Calculated properties

- Mg8LaZn4 (C2/m), Al substituting for Mg (12-fold site), 1 in 16: GGA-PBEsol density of states within about 0.4 eV of the Fermi level 0.363 states/eV per atom
- Ti₁₃Si₃ (Pmm2): HSE density of states within about 0.4 eV of the Fermi level 0.638 states/eV per atom
- L12 VIr₃, As_Ir center, 8.33% As: AM05 density of states within about 0.4 eV of the Fermi level 0.822 states/eV per atom, spin polarisation near the Fermi level 19.75 %, net spin moment of the cell 1.259 μB, largest spin moment on one atom 0.381 μB
- ZrTaAlC (P6₃mc), O_C center, 5.56% O: r2SCAN-L density of states within about 0.4 eV of the Fermi level 0.339 states/eV per atom
- In4NP2As (Pmm2), S substituting for P, 1 in 8: HSE density of states within about 0.4 eV of the Fermi level 0.090 states/eV per atom
- YZr₃Al₈ (P3m1): rev-vdW-DF2 density of states within about 0.4 eV of the Fermi level 0.417 states/eV per atom
- CaPtGe (Imm2), Ni substituting for Pt, 1 in 8: HSE density of states within about 0.4 eV of the Fermi level 0.309 states/eV per atom
- Zr₆C₂N (P3̄1m): rev-vdW-DF2 density of states within about 0.4 eV of the Fermi level 0.853 states/eV per atom
- BaLa₄ (I4/mmm), Ba_La× center (next to 12 La), 25-atom cell: r²SCAN density of states within about 0.4 eV of the Fermi level 1.483 states/eV per atom
- TiMo₅Ge₂ (P4̄m2), Ge_Mo× center (next to 2 Ti), 32-atom cell: GGA-PBEsol density of states within about 0.4 eV of the Fermi level 0.511 states/eV per atom
- L12 PdCu₃: r²SCAN density of states within about 0.4 eV of the Fermi level 0.353 states/eV per atom
- Ru₃GaAl₂ (Cmmm): v2-sregTM density of states within about 0.4 eV of the Fermi level 0.760 states/eV per atom
- Y₈Ir₆CuAu (I4/mmm): GGA-PBEsol density of states within about 0.4 eV of the Fermi level 0.507 states/eV per atom, energy of mixing from Y4Ir3Au and Y4Ir3Cu in the P4/mmm structure -0.625 meV/atom
- Mn₃FeB₄ (Pm): r²SCAN density of states within about 0.4 eV of the Fermi level 0.347 states/eV per atom, spin polarisation near the Fermi level -2.99 %, largest spin moment on one atom 2.351 μB
- CaIr₂Zn₄ (I4/mmm), V_Ir× center, 28-atom cell: HSE density of states within about 0.4 eV of the Fermi level 0.386 states/eV per atom
- Ca2Pd4InSb3 (P-4m2), neutral Sb vacancy (4-fold site), 30-atom cell: BEEF-vdW density of states within about 0.4 eV of the Fermi level 0.523 states/eV per atom
- U₄SbPN₄ (Cmmm): GGA-PBEsol density of states within about 0.4 eV of the Fermi level 1.569 states/eV per atom, spin polarisation near the Fermi level 81.81 %, highest zone-centre vibration of the computed cell 592.6 cm⁻¹, largest spin moment on one atom 1.158 μB, energy of mixing from U2SbN2 and U2PN2 in the I4/mmm structure 35.01 meV/atom
- Fe₅Si₃ (P6₃/mcm), In_Fe center (15-fold site), 1 in 20: r2SCAN+rVV10 density of states within about 0.4 eV of the Fermi level 0.607 states/eV per atom, spin polarisation near the Fermi level -54.71 %, largest spin moment on one atom 2.327 μB
- Hf₃Nb₃TiC₇ (Cm): r²SCAN density of states within about 0.4 eV of the Fermi level 0.242 states/eV per atom
- URh₂B₂C (I4/mmm): GGA-PBEsol density of states within about 0.4 eV of the Fermi level 1.063 states/eV per atom, spin polarisation near the Fermi level 57.57 %, largest spin moment on one atom 1.539 μB
- GeSi7C7Sn (P3m1), In substituting for Si (site 4 of 7), 1 in 21: GGA-PBEsol density of states within about 0.4 eV of the Fermi level 0.094 states/eV per atom
- C54 titanium disilicide: DFT-LDA density of states within about 0.4 eV of the Fermi level 0.356 states/eV per atom
- Mg₃Cu₂In₂ (P2/m): r²SCAN density of states within about 0.4 eV of the Fermi level 0.311 states/eV per atom
- CsCl-type TiRu, Pb_Ru center, 25% Pb: GGA-PBEsol density of states within about 0.4 eV of the Fermi level 0.857 states/eV per atom